Within r²SCAN, an O atom (bonded to 1 Ga and 2 Zn; 3.03 Å from the defect) at an O vacancy holding one H (charge -1; as H on metal; the missing O was bonded to 1 Ga and 3 Zn; nearest metals Zn at 1.4 Å, Zn at 1.4 Å, Zn at 1.6 Å, Zn at 3.4 Å and Zn at 3.4 Å) in amorphous In-Ga-Zn oxide (In:Ga:Zn = 1:3:6) (remark: not checked against measurements; a learned potential made the glass; metals trap two of the electrons, and in HSE06 such forms are almost never as stable as charge +1; without the cell's charged background, about 0.2 eV higher per unit of positive charge; with the core hole its sign may differ) is found to have an initial-state O 1s binding-energy shift (relative to its element's mean in the defect-free film) of -0.49 eV and an initial-state O 1s binding-energy shift (relative to the same atom without the defect) of -0.17 eV.

An O atom (bonded to 1 Ga and 2 Zn; 3.88 Å from the defect) at an O vacancy holding two H (charge 0; as two H on metals; the missing O was bonded to 2 In and 1 Zn; nearest metals In at 2.0 Å, In at 2.4 Å, Zn at 3.2 Å, Ga at 3.3 Å and Ga at 3.6 Å) in a-InGaZnO4 was studied in r²SCAN (remark: not checked against measurements; a learned potential made the glass; with the core hole its sign may differ), where its initial-state O 1s binding-energy shift (relative to its element's mean in the defect-free film) equals 0.40 eV and its initial-state O 1s binding-energy shift (relative to the same atom without the defect) equals 0.16 eV.

Within r²SCAN, an O atom (of a hydroxyl; neighbours Zn at 1.99 Å (which has 4 O), Zn at 2.01 Å (4 O), Zn at 2.02 Å (4 O); H at 0.995 Å; 1.0 Å from the defect) at interstitial H (charge +1; as a hydroxyl; nearest metals Zn at 2.5 Å, Zn at 2.5 Å, Zn at 2.5 Å, Zn at 2.6 Å and Zn at 2.7 Å) in amorphous indium-zinc oxide (1:3 In:Zn) (remark: not checked against measurements; a learned potential made the glass; without the cell's charged background, about 0.2 eV higher per unit of positive charge; with the core hole its sign may differ) is found to have an initial-state O 1s binding-energy shift (relative to its element's mean in the defect-free film) of 0.98 eV and an initial-state O 1s binding-energy shift (relative to the same atom without the defect) of 0.79 eV.

An O atom (bonded to 1 In, 1 Ga and 1 Zn; to 1 In, 2 Ga and 1 Zn without the defect; 1.59 Å from the defect) at interstitial H (charge +1; as a hydroxyl; nearest metals Ga at 2.5 Å, Zn at 2.6 Å, In at 2.7 Å, Zn at 2.8 Å and In at 3.0 Å) in a-InGaZnO (In:Ga:Zn = 2:1:1) was studied in r²SCAN (remark: not checked against measurements; a learned potential made the glass; includes a lasting rearrangement of the glass; without the cell's charged background, about 0.2 eV higher per unit of positive charge; with the core hole its sign may differ), where its initial-state O 1s binding-energy shift (relative to its element's mean in the defect-free film) equals -0.08 eV and its initial-state O 1s binding-energy shift (relative to the same atom without the defect) equals 0.05 eV.

An O atom (bonded to 3 Ga; 2.99 Å from the defect) at an O vacancy holding one H (charge -1; as H on metal; the missing O was bonded to 3 Ga; nearest metals Ga at 1.5 Å, Ga at 1.7 Å, Ga at 2.2 Å, Ga at 2.9 Å and Ga at 3.4 Å) in amorphous Ga2O3 was studied in r²SCAN (remark: not checked against measurements; a learned potential made the glass; metals trap two of the electrons, and in HSE06 such forms are almost never as stable as charge +1; includes a lasting rearrangement of the glass; without the cell's charged background, about 0.2 eV higher per unit of positive charge; with the core hole its sign may differ), where its initial-state O 1s binding-energy shift (relative to its element's mean in the defect-free film) equals 0.16 eV and its initial-state O 1s binding-energy shift (relative to the same atom without the defect) equals -0.17 eV.

Within r²SCAN, an O atom (bonded to 4 In; 2.80 Å from the defect) at interstitial H (charge -1; as H on metal; nearest metals In at 1.8 Å, In at 2.2 Å, In at 2.5 Å, In at 3.0 Å and In at 3.1 Å) in amorphous indium-gallium oxide (3:1 In:Ga) (remark: not checked against measurements; a learned potential made the glass; usually not the lowest form at this charge; without the cell's charged background, about 0.2 eV higher per unit of positive charge; with the core hole its sign may differ) is found to have an initial-state O 1s binding-energy shift (relative to its element's mean in the defect-free film) of -0.08 eV and an initial-state O 1s binding-energy shift (relative to the same atom without the defect) of -0.20 eV.

An O atom (bonded to 2 In, 1 Ga and 1 Zn; 3.51 Å from the defect) at interstitial H (charge +1; as a hydroxyl; nearest metals Ga at 2.4 Å, Zn at 2.7 Å, Zn at 2.8 Å, Zn at 2.9 Å and Ga at 3.0 Å) in a-InGaZnO (In:Ga:Zn = 3:1:1) was studied in r²SCAN (remark: not checked against measurements; a learned potential made the glass; without the cell's charged background, about 0.2 eV higher per unit of positive charge; with the core hole its sign may differ), where its initial-state O 1s binding-energy shift (relative to its element's mean in the defect-free film) equals -0.29 eV and its initial-state O 1s binding-energy shift (relative to the same atom without the defect) equals 0.12 eV.

An O atom (bonded to 2 In and 2 Zn; 3.58 Å from the defect) at an O vacancy holding one H (charge +1; as H on metal; the missing O was bonded to 2 In and 2 Zn; nearest metals Zn at 1.9 Å, In at 2.1 Å, In at 2.3 Å, Zn at 2.9 Å and Zn at 3.5 Å) in amorphous indium-zinc oxide (1:2 In:Zn) was studied in r²SCAN (remark: not checked against measurements; a learned potential made the glass; without the cell's charged background, about 0.2 eV higher per unit of positive charge; with the core hole its sign may differ), where its initial-state O 1s binding-energy shift (relative to its element's mean in the defect-free film) equals 0.19 eV and its initial-state O 1s binding-energy shift (relative to the same atom without the defect) equals 0.04 eV.

An O atom (bonded to 2 In and 1 Ga; 3.80 Å from the defect) at an O vacancy holding one H (charge -1; as H on metal; the missing O was bonded to 2 In and 2 Zn; nearest metals In at 1.3 Å, In at 1.7 Å, In at 2.8 Å, Zn at 3.8 Å and Ga at 3.8 Å) in a-InGaZnO (In:Ga:Zn = 3:1:2) was studied in r²SCAN (remark: not checked against measurements; a learned potential made the glass; metals trap two of the electrons, and in HSE06 such forms are almost never as stable as charge +1; without the cell's charged background, about 0.2 eV higher per unit of positive charge; with the core hole its sign may differ), where its initial-state O 1s binding-energy shift (relative to its element's mean in the defect-free film) equals -0.43 eV and its initial-state O 1s binding-energy shift (relative to the same atom without the defect) equals -0.45 eV.

Within r²SCAN, an O atom (bonded to 2 In, 1 Ga and 1 Zn; 2.47 Å from the defect) at an O vacancy (charge 0; the missing O was bonded to 1 Ga and 2 Zn; nearest metals Ga at 1.6 Å, Zn at 1.7 Å, Zn at 1.7 Å, Zn at 3.0 Å and Zn at 3.2 Å) in amorphous In-Ga-Zn oxide (In:Ga:Zn = 5:1:3) (remark: not checked against measurements; a learned potential made the glass; with the core hole its sign may differ) is found to have an initial-state O 1s binding-energy shift (relative to its element's mean in the defect-free film) of 0.15 eV and an initial-state O 1s binding-energy shift (relative to the same atom without the defect) of 0.07 eV.

Within r²SCAN, an O atom (bonded to 4 In; 3.94 Å from the defect) at interstitial H (charge -1; as a hydroxyl; nearest metals Zn at 2.6 Å, In at 2.7 Å, In at 2.8 Å, In at 3.0 Å and Ga at 3.2 Å) in a-InGaZnO (In:Ga:Zn = 2:2:1) (remark: not checked against measurements; a learned potential made the glass; metals trap two of the electrons, and in HSE06 such forms are almost never as stable as charge +1; includes a lasting rearrangement of the glass; without the cell's charged background, about 0.2 eV higher per unit of positive charge; with the core hole its sign may differ) is found to have an initial-state O 1s binding-energy shift (relative to its element's mean in the defect-free film) of 0.08 eV and an initial-state O 1s binding-energy shift (relative to the same atom without the defect) of -0.15 eV.

An O atom (bonded to 3 In; 2.75 Å from the defect) at interstitial H (charge +1; as a hydroxyl; nearest metals In at 2.4 Å, In at 2.5 Å, In at 2.6 Å, In at 2.8 Å and In at 3.3 Å) in amorphous indium-zinc oxide (5:1 In:Zn) was studied in r²SCAN (remark: not checked against measurements; a learned potential made the glass; without the cell's charged background, about 0.2 eV higher per unit of positive charge; with the core hole its sign may differ), where its initial-state O 1s binding-energy shift (relative to its element's mean in the defect-free film) equals -0.03 eV and its initial-state O 1s binding-energy shift (relative to the same atom without the defect) equals 0.03 eV.

Within r²SCAN, an O atom (bonded to 1 In, 1 Ga and 1 Zn; 3.31 Å from the defect) at an O vacancy (charge +2; the missing O was bonded to 3 In and 1 Ga; nearest metals Ga at 1.6 Å, In at 2.1 Å, In at 2.5 Å, In at 2.8 Å and In at 3.3 Å) in a-InGaZnO (In:Ga:Zn = 4:1:1) (remark: not checked against measurements; a learned potential made the glass; without the cell's charged background, about 0.2 eV higher per unit of positive charge; with the core hole its sign may differ) is found to have an initial-state O 1s binding-energy shift (relative to its element's mean in the defect-free film) of 0.04 eV and an initial-state O 1s binding-energy shift (relative to the same atom without the defect) of -0.11 eV.

An O atom (bonded to 3 Ga; 3.94 Å from the defect) at interstitial H (charge +1; as a hydroxyl; nearest metals Ga at 2.4 Å, Ga at 2.5 Å, In at 2.5 Å, Ga at 2.8 Å and Ga at 2.9 Å) in amorphous indium-gallium oxide (1:5 In:Ga) was studied in r²SCAN (remark: not checked against measurements; a learned potential made the glass; without the cell's charged background, about 0.2 eV higher per unit of positive charge; with the core hole its sign may differ), where its initial-state O 1s binding-energy shift (relative to its element's mean in the defect-free film) equals 0.78 eV and its initial-state O 1s binding-energy shift (relative to the same atom without the defect) equals 0.03 eV.

An O atom (bonded to 1 In, 1 Ga and 1 Zn; 3.83 Å from the defect) at interstitial H (charge +1; as a hydroxyl; nearest metals Zn at 2.4 Å, Zn at 2.5 Å, Ga at 2.6 Å, Zn at 2.7 Å and In at 2.7 Å) in a-InGaZnO (In:Ga:Zn = 1:3:2) was studied in r²SCAN (remark: not checked against measurements; a learned potential made the glass; without the cell's charged background, about 0.2 eV higher per unit of positive charge; with the core hole its sign may differ), where its initial-state O 1s binding-energy shift (relative to its element's mean in the defect-free film) equals -0.17 eV and its initial-state O 1s binding-energy shift (relative to the same atom without the defect) equals -0.03 eV.

An O atom (bonded to 3 In and 1 Ga; 3.80 Å from the defect) at interstitial H (charge +1; as a hydroxyl; nearest metals Ga at 2.4 Å, Ga at 2.5 Å, In at 2.5 Å, In at 2.6 Å and Ga at 3.1 Å) in amorphous indium-gallium oxide (1:1 In:Ga) was studied in r²SCAN (remark: not checked against measurements; a learned potential made the glass; without the cell's charged background, about 0.2 eV higher per unit of positive charge; with the core hole its sign may differ), where its initial-state O 1s binding-energy shift (relative to its element's mean in the defect-free film) equals 0.36 eV and its initial-state O 1s binding-energy shift (relative to the same atom without the defect) equals 0.31 eV.

An O atom (bonded to 1 In and 3 Zn; 3.91 Å from the defect) at interstitial H (charge -1; as H on metal; nearest metals Ga at 1.6 Å, Zn at 2.1 Å, Ga at 2.6 Å, Zn at 2.7 Å and Ga at 3.1 Å) in a-InGaZnO (In:Ga:Zn = 1:1:2) was studied in r²SCAN (remark: not checked against measurements; a learned potential made the glass; usually not the lowest form at this charge; without the cell's charged background, about 0.2 eV higher per unit of positive charge; with the core hole its sign may differ), where its initial-state O 1s binding-energy shift (relative to its element's mean in the defect-free film) equals -0.28 eV and its initial-state O 1s binding-energy shift (relative to the same atom without the defect) equals -0.10 eV.

Within r²SCAN, an O atom (bonded to 4 In; 2.69 Å from the defect) at an O vacancy holding two H (charge +2; as one H on metal and a hydroxyl; the missing O was bonded to 4 In; nearest metals In at 2.1 Å, In at 2.2 Å, In at 2.7 Å, In at 3.1 Å and In at 3.5 Å) in amorphous indium-zinc oxide (2:1 In:Zn) (remark: not checked against measurements; a learned potential made the glass; without the cell's charged background, about 0.2 eV higher per unit of positive charge; with the core hole its sign may differ) is found to have an initial-state O 1s binding-energy shift (relative to its element's mean in the defect-free film) of -0.33 eV and an initial-state O 1s binding-energy shift (relative to the same atom without the defect) of 0.14 eV.

Within r²SCAN, an O atom (bonded to 4 In; to 3 In without the defect; 2.89 Å from the defect) at interstitial H (charge -1; as H on metal; nearest metals In at 1.7 Å, In at 2.0 Å, In at 3.0 Å, In at 3.1 Å and In at 3.1 Å) in a-In2O3 (remark: not checked against measurements; a learned potential made the glass; usually not the lowest form at this charge; includes a lasting rearrangement of the glass; without the cell's charged background, about 0.2 eV higher per unit of positive charge; with the core hole its sign may differ) is found to have an initial-state O 1s binding-energy shift (relative to its element's mean in the defect-free film) of -0.17 eV and an initial-state O 1s binding-energy shift (relative to the same atom without the defect) of -0.10 eV.

An O atom (bonded to 3 Ga; 3.49 Å from the defect) at an O vacancy (charge +2; the missing O was bonded to 3 Ga; nearest metals Ga at 2.5 Å, Ga at 2.6 Å, Ga at 2.8 Å, Zn at 3.5 Å and Ga at 3.6 Å) in a-InGaZnO (In:Ga:Zn = 1:2:1) was studied in r²SCAN (remark: not checked against measurements; a learned potential made the glass; includes a lasting rearrangement of the glass; without the cell's charged background, about 0.2 eV higher per unit of positive charge; with the core hole its sign may differ), where its initial-state O 1s binding-energy shift (relative to its element's mean in the defect-free film) equals 0.39 eV and its initial-state O 1s binding-energy shift (relative to the same atom without the defect) equals -0.01 eV.

An O atom (neighbours In at 2.01 Å (which has 5 O), In at 2.12 Å (6 O), In at 2.20 Å (5 O); 2.64 Å from the defect) at an O vacancy holding one H (charge -1; as H on metal; the missing O was bonded to 2 In and 1 Ga; nearest metals In at 1.9 Å, In at 2.1 Å, Ga at 2.9 Å, In at 3.1 Å and Ga at 3.2 Å) in a-InGaZnO (In:Ga:Zn = 4:2:3) was studied in r²SCAN (remark: not checked against measurements; a learned potential made the glass; it may ionize in a larger cell; metals trap two of the electrons, and in HSE06 such forms are almost never as stable as charge +1; includes a lasting rearrangement of the glass; without the cell's charged background, about 0.2 eV higher per unit of positive charge; with the core hole its sign may differ), where its initial-state O 1s binding-energy shift (relative to its element's mean in the defect-free film) equals -0.54 eV and its initial-state O 1s binding-energy shift (relative to the same atom without the defect) equals -0.80 eV.

Within r²SCAN, an O atom (bonded to 3 In and 1 Zn; 3.64 Å from the defect) at interstitial H (charge +1; as a hydroxyl; nearest metals Zn at 2.4 Å, Zn at 2.6 Å, In at 2.7 Å, In at 2.9 Å and Zn at 3.0 Å) in a-InGaZnO (In:Ga:Zn = 5:1:6) (remark: not checked against measurements; a learned potential made the glass; without the cell's charged background, about 0.2 eV higher per unit of positive charge; with the core hole its sign may differ) is found to have an initial-state O 1s binding-energy shift (relative to its element's mean in the defect-free film) of 0.44 eV and an initial-state O 1s binding-energy shift (relative to the same atom without the defect) of 0.07 eV.